Within a mean-field microkinetic model on rev-vdW-DF2 (worse than guessing on published processes), thermal ALD of Ni on Ni(111) from NiCp(NO), then O2, then H2 (doses: 10 Pa for 2 s then 100 Pa for 10 s then 100 Pa for 10 s, with 5 s purges) (remark: this model missed its lab check; may miss an oxide, with no Hubbard U; the model has no sink for the precursor's carbon, so any that stays limits growth; no sign that the precursor is stable; the precursor may go on decomposing, so the real window may end far lower; the film may be impure) is found to have an upper bound of the ALD temperature window, 50–400 °C scan of 400 °C.
Co thermal ALD on the Co(0001) surface with Co(acac)2 as the precursor and O3 as the co-reactant (doses: 10 Pa for 2 s then 100 Pa for 10 s, with 5 s purges, acac: acetylacetonate) was studied in a mean-field microkinetic model on optB88-vdW//rev-vdW-DF2 (worse than guessing on published processes) (remark: this model missed its lab check; the growth of metal is probably false, as such processes give oxides; the model has no sink for the precursor's carbon, so any that stays limits growth; no sign that the precursor is stable; saturation is unsure, as dense layers rebuild the surface), where its upper bound of the ALD temperature window, 50–400 °C scan equals 400 °C.
Within a mean-field microkinetic model on optB88-vdW//rev-vdW-DF2 (worse than guessing on published processes), Ir thermal ALD on the Ir(211) surface with Ir(acac)3 as the precursor and O3 as the co-reactant (doses: 10 Pa for 2 s then 100 Pa for 10 s, with 5 s purges, acac: acetylacetonate) (remark: this model missed its lab check; every site acts as a step edge in the model; the model has no sink for the precursor's carbon, so any that stays limits growth; no sign that the precursor is stable; crowding rests on a rough rule; saturation is unsure, as dense layers rebuild the surface; near this end, the outcome rests on a by-product's vapour pressure, which is very unsure; near this end, etching may be this functional's error) is found to have an upper bound of the ALD temperature window, 50–400 °C scan of 375 °C.
thermal ALD of Cu on Cu(111) from [Cu(Me-amd)]2, then chd (doses: 10 Pa for 2 s then 100 Pa for 10 s, with 5 s purges, Me-amd: N,N'-dimethylacetamidinate, chd: 1,3-cyclohexadiene) was studied in a mean-field microkinetic model on optB88-vdW//rev-vdW-DF2 (worse than guessing on published processes) (remark: this model missed its lab check; the precursor already loosens a ligand as it lands; the model has no sink for the precursor's carbon, so any that stays limits growth; no sign that the precursor is stable; near this end, growth that counts as self-limited may still rise with the dose), where its upper bound of the ALD temperature window, 50–400 °C scan equals 125 °C.